Q: What does r2SCAN give for Co diffusion along the coincidence interface of Cu(111) with N-terminated WC-type TaN(0001) (matched at 4:3 surface cells, rotated by 30°, TaN strained by -0.6% and -0.6%) (remark: this method missed its lab check; an idealized interface)?
A: The migration barrier of the pair of substitutional Co and a vacancy on Cu sites (along [-101]) is 0.82 eV and the migration barrier of the pair of substitutional Co and a vacancy on Cu sites (along [1-21]) is 0.82 eV.

Q: What does r2SCAN give for Co diffusion along the Σ5 twist grain boundary on the (001) plane of fcc Cu (remark: this method missed its lab check)?
A: The migration barrier of the pair of substitutional Co and a vacancy on Cu sites (along [310]) is 0.29 eV, the migration barrier of the pair of substitutional Co and a vacancy on Cu sites (along [-130]) is 0.29 eV, the migration barrier of the Co interstitial or interstitialcy (along [310]) is 0.32 eV and the migration barrier of the Co interstitial or interstitialcy (along [-130]) is 0.32 eV.